Calculated properties

Task: estimate the DFT-PBEsol result for the tetragonal Ni2LuB2C(100) surface (I4/mmm, #139) (3.4-Å-thick slab).
Answer: WF 4.62 eV